Simulation summary

The reaction InCH3(g) + H* → InH(CH3)* (insertion in a surface bond) at a surface N atom on H-covered InN(000-1) (H on three top atoms in four, 1.30 nm² cell) was studied in r2SCAN+rVV10, where its d(In–N) at the TS (bond formed) equals 3.40 Å, its d(In–H) at the TS (bond formed) equals 1.83 Å, its TS bond length of the N–H bond that is cleaved equals 1.81 Å and its lower bound on the imaginary frequency of the transition state equals 628 cm^-1.